Simulation summary

formula & symmetry & functional & result \\
\hline
CsMg$_{4}$PAs$_{2}$ & #123 & r2SCAN & elastic constant C$_{13}$ 11.14 GPa; elastic constant C$_{33}$ 45.65 GPa; elastic constant C$_{44}$ 12.58 GPa; ν (Hill average) 0.218; polycrystalline longitudinal sound velocity 4.321 km s⁻¹; transverse acoustic velocity v$_{T}$ in polycrystalline form 2.596 km s⁻¹ \\
BaV3O8 & P21/m & SevenNet-0 (machine-learned potential) & mean atomic volume 14 Å3/atom \\